[DFT-r2SCAN] Na6OCl4 (space group R-3c): r2SCAN gap without SOC = 2.51 eV